Computed values

When Mg2Ir2LiZn3 (C222) is calculated with r2SCAN, the mean atomic volume is 14.3 Å^3/atom.
We ran Stillinger-Weber (force field) on CdHgZn3Se5 (Imm2, No. 44) and found that its mean atomic volume is 24.7 Å^3/atom.
We ran HSE06 on CdAl4As4Se (R3m) and found that its mean atomic volume is 23.9 Å^3/atom.
When CrCo5Al4 (P4/mmm, No. 123) is calculated with PET-OMat-S (machine-learned potential), the mean atomic volume is 11.6 Å^3/atom.
When LaGa6 (P4/nbm, No. 125) is calculated with PBEsol, the mean atomic volume is 19.6 Å^3/atom.
When Cs2KRbTeSe5 (Cm, No. 8) is calculated with PET-OMAD-S (machine-learned potential), the mean atomic volume is 34.0 Å^3/atom.
When V5InB2 (Immm, No. 71) is calculated with vdW-DF2, the mean atomic volume is 13.7 Å^3/atom.
When Ta3Zn2N (P4132, No. 213) is calculated with r2SCAN, the mean atomic volume is 14.0 Å^3/atom.